First-principles data

| Compound | Space group | Method | Remark | Formation enthalpy [eV per atom] |
|---|---|---|---|---|
| monoclinic CoNiPbS₄ | Cm | GGA-PBE | doubtful: it includes the strain energy of another functional's geometry | -0.20 |